Simulation summary

- monoclinic ordered Ge0.5Sn0.5O2 in P2/c: DFT-PBEsol elastic Debye temperature 586.5 K
- trigonal Mg3P2 in P-3m1: BEEF-vdW elastic Debye temperature 428.9 K
- tetragonal TaAgZnIn in P4mm: DFT-HSE06 elastic Debye temperature 273.8 K
- GeTiO4 in P2/c: DFT-PBEsol elastic Debye temperature 718.3 K
- orthorhombic Zr2Sn in Cmmm: DFT-HSE06 elastic Debye temperature 306.9 K
- monoclinic InBiSb2O6 in Pc: DFT-PBEsol elastic Debye temperature 208.8 K
- monoclinic Y2Co2RhSi in C2/m: DFT-PBEsol elastic Debye temperature 361.0 K
- trigonal Sr2PI in P-3m1: DFT-PBEsol elastic Debye temperature 196.6 K
- trigonal CdBePH in P3m1: DFT-PBEsol elastic Debye temperature 310.9 K
- monoclinic LaTaO4 in P2/c: DFT-r2SCAN elastic Debye temperature 398.7 K
- monoclinic V4Mo2N3 in C2: DFT-HSE06 elastic Debye temperature 669.8 K
- CdHg2Te2Se in Cmc21: PET-OMAD-S (machine-learned potential) elastic Debye temperature 140.8 K
- W2IrCo in P4/mmm: DFT-PBEsol elastic Debye temperature 420.1 K
- SbRuO3 in R3c: DFT-r2SCAN elastic Debye temperature 342.7 K
- orthorhombic InGa2As3 in Imm2: DFT-PBEsol elastic Debye temperature 293.3 K
- tetragonal Ti2AlSi in P4/mmm: DFT-HSE06 elastic Debye temperature 627.6 K
- CaMgLaWO6 in Cm: DFT-PBEsol elastic Debye temperature 395.1 K
- orthorhombic Pb3ZnSSe3 in Amm2: PET-OMAD-S (machine-learned potential) elastic Debye temperature 159.0 K
- trigonal In5GaN5As in P3m1: DFT-PBEsol elastic Debye temperature 296.1 K
- InAl2P2Sb in Imm2: PET-OMat-S+D3(BJ) (machine-learned potential) elastic Debye temperature 316.6 K
- orthorhombic NbW2MoSi8 in Cmmm: DFT-PBEsol elastic Debye temperature 643.6 K
- HfZrZn2 in P4mm: DFT-PBEsol elastic Debye temperature 288.8 K
- cubic In4PTe3 in Pm-3m: PET-OMAD-S (machine-learned potential) elastic Debye temperature 206.1 K
- tetragonal Cs2SiCl4Br2 in I4/mmm: DFT (LDA) elastic Debye temperature 170.6 K